First-principles data

Au₆PdZn₂ (space group C2/m, No. 12)
functional: DFT-r2SCAN
palladium 4d occupation number per atom: 9.5
normalized first moment of the occupied Pd 4d projected density of states about E_F: -2.79 eV
gold 5d occupation number per atom: 9.8
normalized first moment of the occupied Au 5d projected density of states about E_F: -4.56 eV
zinc 3d occupation number per atom: 10
normalized first moment of the occupied Zn 3d projected density of states about E_F: -7.66 eV

K2Rh2SnO6 (space group C2/m)
functional: DFT-r2SCAN
potassium 3p occupation number per atom: 5.9
occupied K 3p band centre relative to the VBM: -13.43 eV
rhodium 4d occupation number per atom: 7.3
occupied Rh 4d band centre relative to the VBM: -1.91 eV
tin 5s occupation number per atom: 0.7
occupied Sn 5s band centre relative to the VBM: -6.64 eV

GaNaO₆Te₂ (space group Pbca, No. 61)
functional: DFT-r2SCAN
gallium 4s occupation number per atom: 0.5
occupied Ga 4s band centre relative to the VBM: -6.38 eV
gallium 4p occupation number per atom: 0.8
occupied Ga 4p band centre relative to the VBM: -4.37 eV
tellurium 5s occupation number per atom: 1.4
occupied Te 5s band centre relative to the VBM: -8.11 eV

Bi₃GaO₆ (space group Cmc2₁, No. 36)
functional: DFT-r2SCAN
gallium 4p occupation number per atom: 0.8
occupied Ga 4p band centre relative to the VBM: -3.64 eV
oxygen 2p occupation number per atom: 5.0
occupied O 2p band centre relative to the VBM: -2.51 eV

CrNaSe₄Sn (space group Pm, No. 6)
functional: r²SCAN+rVV10
chromium 3d occupation number per atom: 4.7
occupied Cr 3d band centre relative to the VBM: -1.91 eV
tin 5s occupation number per atom: 1.3
occupied Sn 5s band centre relative to the VBM: -7.60 eV
tin 5p occupation number per atom: 2.1
selenium 4p occupation number per atom: 4.6

CoLa₂N₂ (space group I4/mmm, No. 139)
functional: DFT-r2SCAN
lanthanum 5d occupation number per atom: 1.7
normalized first moment of the occupied La 5d projected density of states about E_F: -2.87 eV
lanthanum 4f occupation number per atom: 0.2
normalized first moment of the occupied La 4f projected density of states about E_F: -2.53 eV
cobalt 3d occupation number per atom: 7.5
normalized first moment of the occupied Co 3d projected density of states about E_F: -2.65 eV

GeLuTi (space group P4/nmm, No. 129)
functional: DFT-r2SCAN
lutetium 5d occupation number per atom: 2.1
normalized first moment of the occupied Lu 5d projected density of states about E_F: -2.29 eV
lutetium 4f occupation number per atom: 14
normalized first moment of the occupied Lu 4f projected density of states about E_F: -4.83 eV
titanium 3d occupation number per atom: 2.9
normalized first moment of the occupied Ti 3d projected density of states about E_F: -1.46 eV

B₃FeIr₃Rh (space group Pmmm, No. 47)
functional: DFT-r2SCAN
iron 3d occupation number per atom: 6.5
normalized first moment of the occupied Fe 3d projected density of states about E_F: -3.48 eV
rhodium 4d occupation number per atom: 8.2
normalized first moment of the occupied Rh 4d projected density of states about E_F: -3.56 eV
iridium 5d occupation number per atom: 7.8
normalized first moment of the occupied Ir 5d projected density of states about E_F: -4.07 eV

Au₆CuSn (space group P4/mmm, No. 123)
functional: DFT-r2SCAN
copper 3d occupation number per atom: 9.8
normalized first moment of the occupied Cu 3d projected density of states about E_F: -2.29 eV
gold 5d occupation number per atom: 9.7
normalized first moment of the occupied Au 5d projected density of states about E_F: -4.61 eV
tin 5s occupation number per atom: 1.7
normalized first moment of the occupied Sn 5s projected density of states about E_F: -7.37 eV

AlLa₂NiO₆ (space group C2/m, No. 12)
functional: r²SCAN+U
aluminum 3p occupation number per atom: 0.6
occupied Al 3p band centre relative to the VBM: -4.13 eV
oxygen 2p occupation number per atom: 4.9
occupied O 2p band centre relative to the VBM: -2.47 eV

Ba₃NaNbS₆ (space group R3̄c, No. 167)
functional: r²SCAN+rVV10
barium 5p occupation number per atom: 6.0
occupied Ba 5p band centre relative to the VBM: -11.83 eV
niobium 4d occupation number per atom: 3.7
sulfur 3p occupation number per atom: 5.1
occupied S 3p band centre relative to the VBM: -1.66 eV

Ag₃MgSr₂ (space group Fmmm, No. 69)
functional: DFT-r2SCAN
silver 4d occupation number per atom: 9.9
normalized first moment of the occupied Ag 4d projected density of states about E_F: -4.98 eV

NbO₆SrV (space group P3, No. 143)
functional: DFT-r2SCAN
niobium 4d occupation number per atom: 2.5
occupied Nb 4d band centre relative to the VBM: -3.02 eV
vanadium 3d occupation number per atom: 2.9
occupied V 3d band centre relative to the VBM: -3.14 eV
oxygen 2p occupation number per atom: 4.9
occupied O 2p band centre relative to the VBM: -1.80 eV

BaC₈ (space group P6/mmm, No. 191)
functional: DFT-r2SCAN
barium 5p occupation number per atom: 5.9
normalized first moment of the occupied Ba 5p projected density of states about E_F: -14.82 eV
carbon 2p occupation number per atom: 3.0
normalized first moment of the occupied C 2p projected density of states about E_F: -7.84 eV

AlHoPd (space group Pnma, No. 62)
functional: DFT-r2SCAN
holmium 5d occupation number per atom: 2.1
normalized first moment of the occupied Ho 5d projected density of states about E_F: -2.59 eV
palladium 4d occupation number per atom: 9.2
normalized first moment of the occupied Pd 4d projected density of states about E_F: -3.98 eV
aluminum 3p occupation number per atom: 2.3
normalized first moment of the occupied Al 3p projected density of states about E_F: -2.80 eV

BaLa₂O₄ (space group Fd3̄m, No. 227)
functional: DFT-r2SCAN
barium 5p occupation number per atom: 5.9
occupied Ba 5p band centre relative to the VBM: -10.51 eV
lanthanum 5d occupation number per atom: 1.2
occupied La 5d band centre relative to the VBM: -1.42 eV
lanthanum 4f occupation number per atom: 0.2
occupied La 4f band centre relative to the VBM: -0.58 eV

LaRuSc₂ (space group P4/mmm, No. 123)
functional: DFT-r2SCAN
lanthanum 5d occupation number per atom: 2.6
normalized first moment of the occupied La 5d projected density of states about E_F: -1.00 eV
lanthanum 4f occupation number per atom: 0.1
normalized first moment of the occupied La 4f projected density of states about E_F: -0.63 eV
scandium 3d occupation number per atom: 1.7
normalized first moment of the occupied Sc 3d projected density of states about E_F: -1.68 eV

IrRu₂Y₃ (space group P4/mmm, No. 123)
functional: DFT-r2SCAN
yttrium 4d occupation number per atom: 2.0
normalized first moment of the occupied Y 4d projected density of states about E_F: -2.02 eV
ruthenium 4d occupation number per atom: 7.5
normalized first moment of the occupied Ru 4d projected density of states about E_F: -1.40 eV
iridium 5d occupation number per atom: 8.1
normalized first moment of the occupied Ir 5d projected density of states about E_F: -2.37 eV

SrMgPtZn2 (space group Imm2)
functional: DFT-r2SCAN
platinum 5d occupation number per atom: 9.5
normalized first moment of the occupied Pt 5d projected density of states about E_F: -3.16 eV
zinc 3d occupation number per atom: 10
normalized first moment of the occupied Zn 3d projected density of states about E_F: -7.39 eV

YMg2Pd (space group Cmcm)
functional: DFT-r2SCAN
yttrium 4d occupation number per atom: 2.4
normalized first moment of the occupied Y 4d projected density of states about E_F: -1.77 eV
palladium 4d occupation number per atom: 9.5
normalized first moment of the occupied Pd 4d projected density of states about E_F: -3.45 eV

Br₆Li₂NaSb (space group R3, No. 146)
functional: r²SCAN+rVV10
antimony 5s occupation number per atom: 2.0
occupied Sb 5s band centre relative to the VBM: -7.44 eV
antimony 5p occupation number per atom: 2.1
bromine 4p occupation number per atom: 5.5
occupied Br 4p band centre relative to the VBM: -1.87 eV

V12Au3Si (space group Pmmm)
functional: DFT-r2SCAN
vanadium 3d occupation number per atom: 4.0
normalized first moment of the occupied V 3d projected density of states about E_F: -1.55 eV
gold 5d occupation number per atom: 9.4
normalized first moment of the occupied Au 5d projected density of states about E_F: -6.03 eV
silicon 3p occupation number per atom: 3.2
normalized first moment of the occupied Si 3p projected density of states about E_F: -3.68 eV

half-Heusler GeInLi (space group F4̄3m, No. 216)
functional: DFT-r2SCAN
germanium 4p occupation number per atom: 3.3
normalized first moment of the occupied Ge 4p projected density of states about E_F: -3.14 eV

BaGa₂InRu (space group P4/mmm, No. 123)
functional: DFT-r2SCAN
indium 5p occupation number per atom: 2.1
normalized first moment of the occupied In 5p projected density of states about E_F: -2.73 eV
gallium 4s occupation number per atom: 1.3
normalized first moment of the occupied Ga 4s projected density of states about E_F: -6.37 eV
gallium 4p occupation number per atom: 2.1
normalized first moment of the occupied Ga 4p projected density of states about E_F: -2.80 eV